First-principles data

According to DFT-r2SCAN, the (102) surface of La2Pd5Si2 (P4/mmm) has a surface formation energy of 1.32 J m-2.
According to DFT-PBEsol, Pd5Au4Al (#65) has a D_calc of 14.53 g cm⁻³, an energy above the convex hull of competing phases of 22 meV per atom and a DOS at E_F of 0.66 per eV per atom.